According to r2SCAN meta-GGA, Y diffusion by exchange with a vacancy in Zr (space group P6$_3$/mmc) (substitutional on the Zr site, paired with V_Zr) has a magnetic moment of Y at the transition state of 0 μB, a relaxation volume at the saddle point of -6.0 Å3 and a minimum Y-Zr distance at the transition state of 3.17 Å.